Simulation summary

Bi at the coincidence interface of Mo(110) with Al-terminated α-Al2O3(0001), most stable site, one solute atom per 0.77 nm², matched at 11:4 surface cells, rotated by 7.1°, Al2O3 strained by 2.4% and -3.9%; DFT-r2SCAN (remark: an idealized interface, with no sites tried inside the Al2O3); distance from the Bi solute to the nearest Mo atom 2.82 angstrom; distance from the Bi solute to the nearest Al atom 2.99 angstrom; distance from the Bi solute to the nearest O atom 3.40 angstrom; net Bader charge of the Bi solute -0.41 e; Voronoi volume of the Bi solute 20.2 Å³